Simulation summary

| Crystal | Symmetry | Case | Method | Remark | Result | experimental value |
|---|---|---|---|---|---|---|
| ilmenite-type ZnTiO₃ | R3̄ | - | r2SCANh | - | theoretical band gap 4.5 eV | band gap = 3.06 eV |
| V₆TcRu intermetallic | I4/mmm | (116)-oriented surface | r²SCAN | - | surface energy 3.2 J/m2 | - |
| gallium rhodium oxide (Ga₃RhO₆) | R3̄ | (0001)-oriented surface | r²SCAN | with the H2O split | adsorption energy of H2O on a metal or metalloid ion -1.01 eV; adsorption energy of H2O on a metal or metalloid ion less that of NH3 -0.06 eV | - |
| Ga₇Te₈Cl₅ | P1 | - | HSE | - | theoretical least direct gap 1.38 eV; theoretical band gap with spin-orbit coupling 1.27 eV | - |
| CdIn35Bi35O | Pm | (001) surface | RPBE | - | adsorption energy of H by RPBE -0.56 eV | - |
| hafnium tantalum molybdenum carbide (Hf₃TaMo₄C₈) | P6₃/mmc | - | r²SCAN | - | bulk modulus 313 GPa | - |
| CoIr₁₄Ga₁₆ intermetallic | Fm3̄m | - | r²SCAN | - | bulk modulus 232 GPa | - |
| Ir₂Si₂O₇(201̄) | C2/m | - | r²SCAN | - | ionization potential 5.9 eV | - |
| titanium gold nitride (Ti₄Au₄N₃) | R3̄m | - | r²SCAN | - | bulk modulus 192 GPa | - |
| Hf₃GeSi₅ | Cmcm | - | r²SCAN | with spin-orbit coupling | energy above competing phases 33 meV/atom | - |
| tantalum vanadium nitride (TaV₂₆N₂₇) | P6̄m2 | - | r²SCAN | - | volume 9 Å³/atom | - |
| Li₆Rh₄Pt₈Ge₃Si₃ | P3̄m1 | - | r2SCAN+rVV10 | - | magnetic moment 0.0 μB/atom | - |